Q: What does RPBE molecular dynamics give for one impact of a neutral 15 eV Ar atom on rearranged form of amorphous SiO2 with F (incident along the normal, aimed at a point 0.1 Å from the highest atom, which is F, on a line that passes 0.10 Å from F 0.8 Å above the top and 1.02 Å from Si 0.4 Å below the top, slab at 0 K) (remark: not checked against measurements; one trajectory, not a mean; a learned potential made the glass)?
A: The Ar kinetic energy after reflection is 0.52 eV and the fraction of incident energy retained by the reflected Ar is 3.5 %.

Q: What does r²SCAN molecular dynamics give for one impact of a neutral 25 eV Ar atom on fluorinated monoclinic HfO₂ (-111) with 18.3 fluorine atoms per square nanometre, after 2.3 replacements per square nanometre of an O atom by 2 fluorine atoms (normal incidence, impact parameter 1.32 Å to F (1.0 Å above the top) and 0.56 Å to Hf (0.5 Å below the top), slab at 0 K) (remark: not checked against measurements; the total energy wasn't well conserved; one trajectory, not a mean)?
A: The Ar kinetic energy after reflection is 11.26 eV and the fraction of incident energy retained by the reflected Ar is 45.0 %.

Q: What does r²SCAN molecular dynamics give for one impact of a neutral 25 eV Ar atom on β-Si₃N₄(0001) with F and NH coverages of 6.0 and 6.0 nm⁻² (normal incidence, aimed 0.1 Å from the highest Si atom, on a line passing 0.93 Å from an F 1.1 Å above the top and 0.10 Å from an Si 0.1 Å below the top, slab at 0 K) (remark: not checked against measurements; one trajectory, not a mean)?
A: The Ar kinetic energy after reflection is 2.81 eV, the fraction of incident energy retained by the reflected Ar is 11.2 %, the Ar reflection angle (from the surface normal) is 12 ° and the scattering angle of reflected Ar relative to the incident direction is 168 °.